Relaxed structures from a DFT study of these cases:
- Si on Ga's site with added H near the interface of Al2O3 on GaN(0001)
- Si on Ga's site near the interface of Al2O3 on GaN(0001)

They can include metastable forms and reference structures, such as a clean host or a free molecule. Learned potentials proposed many of the starting structures, and made any amorphous part.

A periodic cell (Al52Ga74H5N75O79Si, charge +2), relaxed in r2SCAN:
286
Lattice="11.4785 0 0 -0.4415 11.47 0 -0.3313 -0.3754 23.6772" pbc="T T T"
N 7.857 5.5 0.045
N 0.795 10.088 0.047
N 8.736 2.461 0.118
N 2.523 4.009 0.069
N 10.95 4.787 0.14
N 6.537 0.172 0.233
N 0.332 1.691 0.195
N 4.747 6.266 0.181
N 6.959 8.555 0.157
N 3.9 9.361 0.194
N 1.679 7.063 0.26
N 10.042 7.834 0.3
N 9.155 10.894 0.292
Ga 5.158 1.485 0.665
Ga 2.156 2.2 0.691
Ga 7.35 3.741 0.677
Ga 4.308 4.466 0.748
Ga 2.545 10.629 0.745
Ga 10.47 3.009 0.775
Ga 1.225 5.242 0.802
Ga 9.57 6.007 0.81
Ga 6.554 6.752 0.778
Ga 3.477 7.572 0.823
Ga 0.339 8.358 0.837
Ga 5.666 9.829 0.825
Ga 10.966 11.34 0.799
Ga 8.295 0.734 0.85
Ga 8.68 9.088 0.886
N 5.187 1.447 2.661
N 2.11 2.21 2.668
N 10.497 2.979 2.728
N 7.394 3.736 2.683
N 4.304 4.493 2.718
N 6.529 6.791 2.744
N 2.542 10.626 2.714
N 10.951 11.38 2.746
N 8.284 0.697 2.781
N 1.225 5.267 2.751
N 9.608 6.021 2.765
N 3.433 7.564 2.764
N 0.351 8.333 2.779
N 8.72 9.093 2.814
N 5.649 9.857 2.766
Ga 3.433 0.946 3.324
Ga 0.352 1.707 3.344
Ga 5.639 3.219 3.325
Ga 6.505 0.188 3.36
Ga 8.722 2.488 3.367
Ga 2.547 3.98 3.354
Ga 10.938 4.755 3.383
Ga 7.837 5.503 3.364
Ga 4.761 6.275 3.355
Ga 1.671 7.046 3.39
Ga 10.054 7.808 3.388
Ga 6.955 8.572 3.407
Ga 3.872 9.358 3.363
Ga 0.795 10.118 3.391
Ga 9.173 10.887 3.388
N 6.516 0.181 5.318
N 3.428 0.949 5.29
N 0.344 1.707 5.309
N 8.735 2.47 5.334
N 5.644 3.23 5.295
N 2.538 3.99 5.326
N 7.847 5.521 5.33
N 4.756 6.294 5.322
N 3.874 9.352 5.323
N 0.785 10.116 5.347
N 9.174 10.879 5.346
N 10.936 4.756 5.352
N 1.66 7.044 5.355
N 10.06 7.811 5.355
N 6.968 8.589 5.362
Ga 11.377 -0.067 5.95
Ga 5.191 1.453 5.931
Ga 7.404 3.739 5.948
Ga 4.317 4.502 5.916
Ga 3.431 7.569 5.943
Ga 2.562 10.64 5.93
Ga 8.282 0.681 5.955
Ga 2.103 2.202 5.953
Ga 10.502 2.967 5.966
Ga 1.219 5.258 5.975
Ga 9.606 6.028 5.964
Ga 6.525 6.798 5.952
Ga 0.344 8.331 5.961
Ga 8.742 9.094 5.972
Ga 5.637 9.872 5.957
N -0.098 -0.068 7.908
N 8.289 0.662 7.921
N 5.188 1.455 7.885
N 2.094 2.198 7.927
N 10.508 2.962 7.941
N 7.414 3.742 7.911
N 4.315 4.514 7.872
N 9.605 6.035 7.947
N 6.53 6.817 7.913
N 3.408 7.572 7.919
N 5.637 9.878 7.919
N 2.565 10.644 7.881
N 1.205 5.261 7.981
N 0.351 8.344 7.953
N 8.771 9.083 7.953
Ga 3.443 0.941 8.546
Ga 8.73 2.445 8.531
Ga 5.633 3.232 8.495
Ga 2.578 3.972 8.51
Ga 4.757 6.3 8.488
Ga 1.657 7.058 8.521
Ga 10.082 7.799 8.549
Ga 6.976 8.615 8.526
Ga 3.865 9.367 8.523
Ga 0.807 10.157 8.476
Ga 6.508 0.203 8.558
Ga 0.338 1.681 8.598
Ga 10.89 4.744 8.574
Ga 7.828 5.529 8.55
Ga 9.193 10.883 8.568
N 5.621 3.247 10.432
N 4.735 6.329 10.422
N 0.873 10.273 10.439
N 6.478 0.247 10.521
N 3.436 0.939 10.505
N 8.729 2.434 10.477
N 2.622 3.945 10.482
N 7.771 5.524 10.528
N 7.007 8.654 10.472
N 3.844 9.362 10.473
N 9.225 10.864 10.526
N 0.331 1.639 10.603
N 10.85 4.728 10.585
N 1.584 7.018 10.612
N 10.168 7.709 10.612
H 0.737 9.296 10.693
Ga 7.373 3.685 11.044
Ga 1.222 5.054 11.022
Ga 4.385 4.552 11.073
Ga 6.476 6.871 11.095
Ga 3.486 7.608 11.126
Ga 8.76 9.128 11.146
Ga 5.633 9.922 11.09
Ga 8.269 0.656 11.189
Ga 5.143 1.53 11.188
Ga 2.126 2.167 11.152
Ga 10.451 2.887 11.156
Ga 2.619 10.661 11.201
Ga -0.098 -0.165 11.311
Ga 9.441 5.888 11.342
Si 0.178 7.568 11.39
H 8.342 0.567 12.72
O 7.305 3.32 12.861
O 4.815 4.784 12.904
O 1.144 4.864 12.855
O 6.56 7.385 12.857
O 3.858 7.508 12.913
O 9.068 8.916 12.947
O 5.283 10.019 12.89
O 4.685 1.975 12.974
O 1.841 2.293 12.983
O 0.268 7.541 12.99
O 10.394 2.937 13.092
O -0.269 10.618 13.059
O 2.527 10.771 13.064
O 9.03 6.107 13.164
Al 8.108 7.64 13.721
Al 5.614 3.311 13.764
Al 0.559 3.393 13.775
Al 5.277 8.421 13.841
Al 8.708 2.894 13.912
Al 4.082 6.055 13.919
Al 0.91 6.181 13.992
Al 4.104 10.932 14.005
Al 10.437 9.273 14.184
Al 1.111 11.047 14.292
Al 2.981 2.296 14.388
O 8.657 1.327 14.768
O 2.487 6.123 14.76
O -0.263 5.197 14.881
O 6.945 8.641 14.866
O 5.569 0.498 15.013
O 4.153 3.574 14.98
Al 9.376 5.734 14.963
O 4.255 9.447 15.005
O 3.128 0.63 15.14
O 5.079 6.871 15.082
O 9.64 7.659 15.092
O 0.437 0.696 15.194
O 6.681 2.985 15.217
O 8.964 4.033 15.176
O 0.629 9.474 15.157
O 1.469 3.025 15.28
O 9.376 10.299 15.254
Al 10.153 0.546 15.411
Al 7.041 1.188 15.621
O 7.539 5.978 15.643
Al 7.903 9.665 15.981
Al 6.486 7.329 16.156
Al 7.452 4.246 16.284
Al 4.535 0.846 16.524
Al 2.495 6.522 16.49
Al 0.703 2.015 16.632
O 7.23 11.117 16.602
Al 4.321 3.951 16.717
Al -0.101 5.175 16.69
Al 4.093 9.196 16.702
O 10.37 1.59 16.797
O 0.762 6.706 16.763
O 2.647 8.229 16.808
Al 0.928 8.884 16.846
O 9.752 5.855 16.937
Al 9.567 7.628 17.071
O 7.929 8.282 17.093
O 6.162 1.485 17.227
O 3.805 2.354 17.269
O 5.906 4.537 17.346
O 3.191 5.199 17.402
O 5.331 8.068 17.372
O 10.706 8.926 17.422
O 0.203 3.656 17.479
O 4.013 10.782 17.494
O 8.509 3.855 17.758
Al 9.517 2.47 18.031
Al 7.124 0.395 18.12
O 1.54 1.386 18.107
O 1.514 9.792 18.419
Al 9.05 5.373 18.713
O 8.507 1.192 18.755
Al 3.303 2.308 18.974
O 9.661 7.206 18.992
Al 5.066 7.685 19.089
Al 10.288 9.362 19.109
Al 1.557 -0.054 19.162
Al 5.881 4.639 19.189
O 5.917 10.813 19.294
O -0.62 11.063 19.284
Al 0.335 3.501 19.366
O 2.162 3.67 19.39
O 10.721 4.983 19.39
Al 2.92 5.327 19.389
O 4.637 6.011 19.399
O 1.646 6.642 19.412
O 3.736 8.822 19.426
O 8.692 10.142 19.367
Al 4.109 10.656 19.404
O 10.572 2.241 19.455
O 3.394 0.587 19.602
Al 1.927 8.448 19.643
Al 9.882 0.536 19.693
O 4.818 3.26 19.657
O 7.522 5.206 19.703
Al -0.224 6.679 19.83
O 6.499 8.106 19.947
Al 7.128 9.694 19.883
O 0.088 8.503 20.072
O 1.583 -0.306 21.122
O 6.733 2.083 21.34
O 0.523 3.645 21.301
O 3.034 5.16 21.305
O 3.973 10.615 21.342
O 9.34 0.649 21.418
O 3.405 2.284 21.547
O 5.794 4.772 21.533
O 2.025 8.628 21.468
Al 5.239 2.936 21.552
O 8.959 3.862 21.579
O 10.759 6.31 21.554
Al 3.153 0.453 21.679
Al 7.592 5.134 21.655
O 8.013 6.921 21.73
O 4.824 7.64 21.74
O 7.252 9.762 21.65
Al 2.23 3.648 21.847
O 10.031 9.268 21.755
Al 0.473 9.588 21.778
Al 8.343 2.14 21.91
Al 10.601 4.516 21.944
Al 6.628 8.074 21.897
Al 4.473 5.897 22
Al 3.65 8.993 22.017
Al 8.772 10.489 22.149
Al 9.618 7.53 22.152
H 6.243 -0.235 22.889
H -0.028 1.295 22.851
H 1.35 6.715 22.916
N 3.087 0.512 23.652
N 5.259 2.866 23.651

A periodic cell (Al52Ga74H5N75O79Si, charge +2), relaxed in r2SCAN:
286
Lattice="11.4785 0 0 -0.4415 11.47 0 -0.3313 -0.3754 23.6772" pbc="T T T"
N 7.864 5.497 0.048
N 8.743 2.458 0.129
N 2.53 4.003 0.074
N 10.957 4.781 0.138
N 0.799 10.087 0.052
N 6.542 0.17 0.243
N 0.339 1.685 0.203
N 4.752 6.265 0.188
N 6.964 8.554 0.162
N 3.906 9.362 0.199
N 1.687 7.059 0.263
N 10.046 7.833 0.308
N 9.159 10.893 0.298
Ga 5.163 1.481 0.675
Ga 2.161 2.194 0.703
Ga 7.356 3.738 0.684
Ga 10.479 3.004 0.782
Ga 4.314 4.463 0.754
Ga 1.231 5.237 0.804
Ga 9.578 6.001 0.811
Ga 6.561 6.75 0.782
Ga 3.483 7.571 0.83
Ga 0.346 8.354 0.842
Ga 5.67 9.826 0.835
Ga 2.549 10.626 0.752
Ga 10.97 11.335 0.809
Ga 8.301 0.73 0.863
Ga 8.684 9.086 0.895
N 5.189 1.434 2.671
N 2.116 2.193 2.681
N 10.506 2.963 2.736
N 7.398 3.722 2.686
N 4.311 4.48 2.721
N 6.536 6.78 2.745
N 2.546 10.614 2.72
N 8.291 0.683 2.793
N 1.233 5.253 2.751
N 9.615 6.006 2.764
N 3.442 7.555 2.769
N 0.358 8.321 2.781
N 8.725 9.085 2.821
N 5.652 9.846 2.775
N 10.957 11.366 2.755
Ga 3.438 0.928 3.343
Ga 5.644 3.205 3.334
Ga 6.509 0.176 3.371
Ga 0.359 1.688 3.362
Ga 8.728 2.477 3.373
Ga 2.554 3.966 3.359
Ga 10.946 4.741 3.386
Ga 7.843 5.489 3.366
Ga 4.768 6.263 3.358
Ga 1.679 7.032 3.391
Ga 10.06 7.793 3.386
Ga 6.959 8.56 3.41
Ga 3.874 9.349 3.376
Ga 0.801 10.104 3.401
Ga 9.183 10.876 3.404
N 6.52 0.164 5.328
N 3.43 0.915 5.313
N 0.352 1.672 5.332
N 8.741 2.454 5.337
N 5.648 3.205 5.304
N 2.546 3.964 5.326
N 10.945 4.732 5.35
N 7.852 5.499 5.327
N 4.766 6.272 5.32
N 1.671 7.021 5.349
N 10.064 7.788 5.346
N 3.873 9.34 5.339
N 6.971 8.57 5.362
N 0.79 10.088 5.356
N 9.189 10.863 5.365
Ga 5.191 1.429 5.948
Ga 4.323 4.481 5.92
Ga 3.441 7.548 5.943
Ga 8.288 0.666 5.957
Ga 2.113 2.181 5.964
Ga 10.508 2.945 5.968
Ga 7.408 3.72 5.955
Ga 1.229 5.237 5.974
Ga 9.613 6.005 5.963
Ga 6.535 6.777 5.952
Ga 0.348 8.299 5.958
Ga 8.749 9.069 5.969
Ga 5.642 9.853 5.963
Ga 2.551 10.61 5.971
Ga -0.523 11.364 5.988
N 8.292 0.646 7.921
N 5.175 1.424 7.906
N 2.108 2.173 7.937
N 10.517 2.927 7.939
N 7.418 3.718 7.918
N 4.323 4.488 7.873
N 9.612 6.004 7.933
N 6.545 6.792 7.909
N 3.431 7.55 7.908
N 0.352 8.281 7.926
N 8.776 9.056 7.938
N 5.643 9.858 7.925
N 2.533 10.595 7.945
N 1.219 5.232 7.965
N -0.506 11.336 7.979
Ga 8.738 2.427 8.539
Ga 5.636 3.208 8.504
Ga 2.584 3.954 8.52
Ga 4.774 6.274 8.481
Ga 1.682 7.025 8.521
Ga 6.986 8.588 8.52
Ga 3.878 9.336 8.534
Ga 9.179 10.851 8.55
Ga 6.512 0.184 8.561
Ga 3.428 0.901 8.579
Ga 0.356 1.657 8.586
Ga 10.903 4.719 8.565
Ga 7.845 5.507 8.559
Ga 10.082 7.764 8.562
Ga 0.8 10.029 8.576
N 5.627 3.226 10.441
N 4.767 6.305 10.413
N 6.484 0.235 10.52
N 3.383 0.869 10.549
N 8.741 2.423 10.485
N 2.604 3.96 10.487
N 7.831 5.527 10.536
N 7.03 8.638 10.465
N 3.867 9.348 10.484
N 9.204 10.85 10.512
N 0.353 1.603 10.598
N 10.873 4.709 10.55
N 1.619 7.059 10.551
N 10.219 7.745 10.576
N 0.772 9.815 10.675
Ga 7.394 3.698 11.045
Ga 1.216 5.175 10.973
Ga 10.469 2.897 11.143
Ga 4.379 4.537 11.065
Ga 6.507 6.847 11.079
Ga 3.491 7.574 11.086
Ga 8.806 9.083 11.118
Ga 5.657 9.902 11.068
Ga -0.53 11.266 11.119
Ga 8.269 0.655 11.193
Ga 5.132 1.5 11.186
Ga 2.132 2.189 11.176
Si 0.359 8.117 11.182
Ga 2.575 10.561 11.236
Ga 9.554 5.98 11.295
H 8.358 0.553 12.723
H 0.49 10.005 12.699
O 1.119 4.989 12.805
O 6.574 7.38 12.841
O 7.311 3.337 12.865
O 4.793 4.779 12.903
O 3.879 7.516 12.884
O 0.365 7.812 12.855
O 5.326 10.011 12.876
O 4.716 1.95 12.969
O 1.843 2.408 12.997
O 9.102 8.955 12.953
O 10.408 2.991 13.081
O 9.079 6.162 13.146
O -0.163 10.614 13.083
O 2.529 10.782 13.136
Al 8.12 7.661 13.677
Al 5.607 3.314 13.75
Al 0.548 3.544 13.761
Al 5.292 8.402 13.817
Al 8.728 2.926 13.894
Al 4.058 6.067 13.901
Al 0.89 6.37 13.855
Al 4.18 10.915 13.962
Al 10.44 9.203 14.268
Al 2.915 2.371 14.439
Al 1.217 11.126 14.506
O 2.445 6.207 14.716
O 8.645 1.358 14.762
O -0.23 5.319 14.836
O 6.965 8.642 14.848
Al 9.395 5.765 14.941
O 5.532 0.521 15.024
O 4.135 3.595 14.987
O 4.288 9.453 14.991
O 5.078 6.868 15.068
O 9.685 7.686 15.11
O 0.404 0.73 15.198
O 3.056 0.716 15.227
O 6.668 3.013 15.221
O 8.988 4.06 15.164
O 0.648 9.511 15.216
O 9.388 10.323 15.244
O 1.41 3.097 15.285
Al 10.124 0.578 15.434
Al 7.022 1.218 15.613
O 7.56 5.999 15.628
Al 7.91 9.676 15.967
Al 6.493 7.336 16.139
Al 7.462 4.273 16.27
Al 4.519 0.877 16.543
Al 2.5 6.556 16.455
Al 0.672 2.072 16.645
O 7.234 11.135 16.58
Al 4.327 3.984 16.721
Al -0.073 5.228 16.655
Al 4.114 9.213 16.69
O 10.347 1.637 16.803
O 0.772 6.771 16.803
O 2.67 8.254 16.804
O 9.771 5.87 16.934
Al 0.933 8.852 16.892
Al 9.569 7.637 17.106
O 7.936 8.297 17.082
O 6.16 1.495 17.227
O 3.812 2.391 17.294
O 5.914 4.568 17.344
O 3.186 5.234 17.377
O 5.345 8.08 17.362
O 10.698 8.947 17.442
O 0.205 3.715 17.48
O 4.01 10.795 17.487
O 8.502 3.878 17.753
Al 9.491 2.49 18.049
Al 7.125 0.396 18.11
O 1.512 1.401 18.091
O 1.515 9.796 18.436
Al 9.058 5.381 18.719
O 8.498 1.199 18.76
Al 3.34 2.339 19.009
O 9.658 7.207 19
Al 5.072 7.694 19.079
Al 10.293 9.387 19.127
Al 1.558 -0.032 19.156
Al 5.893 4.655 19.192
O 5.915 10.815 19.283
O -0.619 11.084 19.296
Al 0.34 3.519 19.363
O 2.173 3.688 19.381
O 10.712 4.988 19.425
Al 2.918 5.348 19.389
O 4.638 6.02 19.391
O 1.644 6.653 19.431
O 3.74 8.828 19.426
O 8.691 10.155 19.371
Al 4.105 10.662 19.401
O 10.566 2.262 19.453
O 3.391 0.599 19.586
Al 9.881 0.554 19.7
O 4.846 3.269 19.669
O 7.531 5.212 19.712
Al 1.931 8.457 19.66
Al -0.224 6.687 19.845
O 6.502 8.113 19.945
Al 7.127 9.703 19.887
O 0.087 8.511 20.081
O 1.587 -0.296 21.125
O 6.742 2.084 21.349
O 0.536 3.648 21.298
O 3.042 5.165 21.308
O 3.972 10.624 21.337
O 9.345 0.656 21.424
O 3.41 2.289 21.533
O 5.801 4.781 21.54
O 2.03 8.639 21.477
Al 5.254 2.943 21.567
O 8.964 3.864 21.586
O 10.767 6.321 21.569
Al 3.154 0.458 21.688
Al 7.599 5.138 21.665
O 8.018 6.928 21.735
O 4.828 7.645 21.744
O 7.251 9.77 21.653
O 10.03 9.276 21.759
Al 0.477 9.598 21.787
Al 8.349 2.145 21.924
Al 2.238 3.654 21.854
Al 10.608 4.519 21.938
Al 6.631 8.078 21.901
Al 4.477 5.902 22.008
Al 3.657 9.001 22.022
Al 9.622 7.537 22.162
Al 8.773 10.496 22.156
H 6.251 -0.236 22.899
H -0.018 1.288 22.859
H 1.357 6.712 22.919
N 3.092 0.511 23.657
N 5.264 2.863 23.654

A periodic cell (Al52Ga74H5N75O79Si, charge +1, net moment 1 μB), relaxed in r2SCAN:
286
Lattice="11.4785 0 0 -0.4415 11.47 0 -0.3313 -0.3754 23.6772" pbc="T T T"
N 7.856 5.499 0.034
N 0.794 10.092 0.041
N 8.734 2.46 0.117
N 2.521 4.005 0.075
N 10.951 4.786 0.132
N 6.535 0.172 0.238
N 0.333 1.689 0.196
N 4.749 6.266 0.171
N 6.958 8.558 0.155
N 3.901 9.365 0.193
N 1.682 7.061 0.254
N 10.042 7.836 0.292
N 9.154 10.896 0.288
Ga 5.157 1.486 0.678
Ga 2.155 2.195 0.707
Ga 7.348 3.74 0.682
Ga 10.47 3.006 0.778
Ga 4.31 4.465 0.75
Ga 1.224 5.241 0.807
Ga 9.57 6.005 0.806
Ga 6.554 6.752 0.779
Ga 3.479 7.572 0.824
Ga 0.341 8.357 0.836
Ga 5.665 9.829 0.837
Ga 2.544 10.629 0.754
Ga 10.965 11.339 0.807
Ga 8.295 0.733 0.861
Ga 8.681 9.089 0.889
N 5.181 1.435 2.67
N 2.109 2.193 2.679
N 10.496 2.963 2.729
N 7.391 3.723 2.681
N 4.305 4.482 2.715
N 1.224 5.253 2.749
N 6.528 6.78 2.739
N 2.539 10.614 2.717
N 10.949 11.366 2.748
N 8.283 0.684 2.787
N 9.606 6.007 2.755
N 3.436 7.556 2.762
N 0.35 8.322 2.772
N 8.717 9.085 2.813
N 5.644 9.847 2.773
Ga 3.43 0.927 3.349
Ga 5.636 3.206 3.339
Ga 6.502 0.178 3.376
Ga 0.35 1.688 3.365
Ga 8.72 2.476 3.378
Ga 2.547 3.966 3.362
Ga 10.935 4.74 3.387
Ga 7.836 5.489 3.369
Ga 4.76 6.263 3.361
Ga 1.671 7.034 3.392
Ga 10.051 7.794 3.389
Ga 6.952 8.561 3.414
Ga 3.866 9.349 3.381
Ga 0.793 10.105 3.402
Ga 9.174 10.876 3.407
N 6.512 0.163 5.331
N 3.421 0.913 5.317
N 0.342 1.67 5.329
N 8.731 2.449 5.34
N 5.639 3.202 5.307
N 2.539 3.961 5.327
N 10.934 4.729 5.347
N 7.843 5.497 5.328
N 4.756 6.27 5.322
N 1.661 7.021 5.345
N 10.052 7.787 5.344
N 3.863 9.339 5.342
N 0.78 10.088 5.35
N 6.961 8.57 5.363
N 9.177 10.861 5.362
Ga 4.314 4.477 5.93
Ga 3.428 7.546 5.948
Ga 8.279 0.661 5.973
Ga 5.182 1.426 5.96
Ga 2.101 2.177 5.975
Ga 10.5 2.94 5.977
Ga 7.4 3.717 5.964
Ga 1.218 5.234 5.974
Ga 9.605 6.004 5.971
Ga 6.526 6.777 5.956
Ga 0.336 8.301 5.962
Ga 8.74 9.07 5.982
Ga 5.632 9.854 5.972
Ga 2.536 10.608 5.982
Ga 10.944 11.361 5.994
N 8.278 0.638 7.938
N 5.167 1.419 7.92
N 2.094 2.166 7.948
N 10.509 2.918 7.946
N 7.406 3.713 7.929
N 4.315 4.484 7.887
N 9.604 5.999 7.941
N 6.534 6.791 7.913
N 3.414 7.547 7.918
N 0.336 8.282 7.923
N 5.63 9.86 7.935
N 1.207 5.227 7.961
N 8.764 9.057 7.95
N 2.514 10.592 7.955
N -0.521 11.328 7.967
Ga 8.732 2.419 8.547
Ga 5.627 3.198 8.52
Ga 2.567 3.95 8.526
Ga 4.764 6.274 8.48
Ga 1.653 7.022 8.519
Ga 6.974 8.589 8.53
Ga 3.863 9.34 8.537
Ga 6.501 0.181 8.592
Ga 3.418 0.896 8.59
Ga 0.339 1.631 8.612
Ga 10.897 4.709 8.576
Ga 7.836 5.505 8.564
Ga 10.073 7.763 8.575
Ga 0.773 10.029 8.611
Ga 9.182 10.853 8.584
N 4.755 6.315 10.427
N 8.737 2.412 10.494
N 5.62 3.214 10.471
N 2.596 3.958 10.497
N 7.819 5.523 10.544
N 7.009 8.632 10.475
N 3.85 9.34 10.496
N 9.21 10.851 10.536
N 6.459 0.233 10.571
N 3.378 0.861 10.572
N 0.332 1.558 10.611
N 10.867 4.697 10.568
N 1.592 7.053 10.563
N 10.212 7.743 10.592
N 0.758 9.803 10.661
Ga 7.402 3.69 11.039
Ga 1.203 5.167 10.996
Ga 3.445 7.558 10.996
Ga 2.093 2.174 11.141
Ga 10.478 2.87 11.137
Ga 4.37 4.539 11.06
Ga 6.504 6.844 11.09
Ga 8.792 9.085 11.104
Ga 5.636 9.89 11.097
Ga 8.274 0.638 11.206
Ga 5.094 1.507 11.227
Si 0.347 8.144 11.214
Ga 2.518 10.541 11.228
Ga 9.55 5.978 11.298
Ga -0.531 11.212 11.316
H 8.345 0.573 12.741
O 4.914 4.866 12.85
O 1.156 4.961 12.842
O 7.347 3.321 12.874
O 6.554 7.377 12.861
O 3.761 7.475 12.945
O 0.359 7.786 12.878
O 9.066 8.954 12.939
O 5.286 9.939 12.909
O 1.84 2.357 12.973
O 4.605 2.128 13.065
O 10.441 2.966 13.096
O -0.286 10.711 13.125
O 2.534 10.723 13.114
O 9.049 6.145 13.152
H 3.057 7.965 13.405
Al 5.691 3.414 13.714
Al 8.13 7.659 13.686
Al 0.596 3.482 13.753
Al 8.785 2.908 13.878
Al 0.832 6.338 13.879
Al 5.357 8.364 13.885
Al 4.129 10.857 14.002
Al 4.053 5.779 14.127
Al 10.469 9.291 14.145
Al 3.038 2.379 14.316
Al 1.116 11.105 14.315
O 8.656 1.369 14.779
O 2.398 6.275 14.761
O 4.093 3.974 14.945
O -0.272 5.301 14.854
Al 9.361 5.756 14.94
O 6.959 8.63 14.877
O 5.583 0.461 14.973
O 4.233 9.375 15.002
O 3.143 0.722 15.134
O 5.079 6.845 15.074
O 9.662 7.687 15.094
O 0.461 0.747 15.23
O 6.577 3.022 15.246
O 8.948 4.044 15.162
O 0.655 9.531 15.186
O 9.396 10.317 15.245
O 1.503 3.097 15.262
Al 10.168 0.565 15.404
Al 7.032 1.202 15.593
O 7.534 5.98 15.629
Al 7.936 9.666 15.975
Al 6.5 7.321 16.174
Al 7.445 4.26 16.282
Al 4.529 0.866 16.48
Al 2.401 6.568 16.518
Al 0.718 2.061 16.601
O 7.237 11.116 16.58
Al 4.332 4.063 16.73
Al -0.128 5.201 16.664
Al 4.08 9.191 16.717
O 10.375 1.609 16.794
O 2.608 8.265 16.844
O 9.72 5.864 16.932
O 0.699 6.728 16.872
Al 0.917 8.982 16.875
Al 9.598 7.646 17.064
O 7.944 8.282 17.094
O 6.154 1.473 17.2
O 3.83 2.431 17.182
O 5.916 4.604 17.372
O 3.18 5.278 17.412
O 5.327 8.067 17.369
O 10.694 8.984 17.431
O 0.187 3.682 17.452
O 4.003 10.8 17.46
O 8.499 3.863 17.753
Al 9.516 2.485 18.018
Al 7.132 0.395 18.093
O 1.57 1.435 18.093
O 1.518 9.849 18.438
O 8.502 1.207 18.74
Al 9.05 5.391 18.702
Al 3.285 2.333 18.895
O 9.676 7.23 18.984
Al 5.065 7.7 19.093
Al 10.282 9.389 19.123
Al 1.557 -0.004 19.174
Al 5.882 4.66 19.224
Al 0.334 3.527 19.347
O 5.912 10.825 19.272
O -0.621 11.097 19.288
O 10.572 2.263 19.444
O 2.16 3.699 19.35
O 10.721 5.001 19.381
Al 2.917 5.351 19.399
O 4.633 6.032 19.421
O 1.657 6.669 19.444
O 3.738 8.85 19.402
O 8.686 10.168 19.368
Al 4.103 10.686 19.387
O 3.403 0.625 19.572
O 4.803 3.271 19.631
Al 1.931 8.477 19.643
Al 9.875 0.562 19.689
O 7.534 5.223 19.707
Al -0.215 6.697 19.818
O 6.502 8.123 19.941
Al 7.122 9.715 19.883
O 0.095 8.529 20.066
O 1.588 -0.273 21.119
O 6.734 2.099 21.324
O 0.533 3.66 21.285
O 3.035 5.158 21.308
O 3.97 10.637 21.327
O 9.335 0.663 21.413
Al 5.231 2.937 21.546
O 5.795 4.777 21.505
O 10.762 6.322 21.543
O 2.033 8.662 21.462
O 3.408 2.295 21.557
O 8.964 3.869 21.576
O 7.245 9.779 21.648
Al 3.157 0.474 21.692
Al 7.599 5.142 21.658
O 8.014 6.935 21.726
O 4.822 7.656 21.73
O 10.027 9.282 21.74
Al 0.477 9.61 21.777
Al 8.338 2.152 21.913
Al 2.231 3.651 21.862
Al 10.607 4.524 21.937
Al 6.629 8.087 21.9
Al 4.474 5.906 21.991
Al 3.655 9.015 22.021
Al 9.621 7.54 22.147
Al 8.77 10.503 22.149
H 6.243 -0.235 22.895
H -0.022 1.291 22.852
H 1.352 6.71 22.911
N 5.26 2.866 23.644
N 3.088 0.512 23.656
